- Cd<sub>5</sub>Zn<sub>3</sub>S<sub>7</sub>Se (P3m1), P substituting for S (site 5 of 7), on 1 of 21 sublattice sites: r²SCAN+rVV10 substitution energy 2.6 eV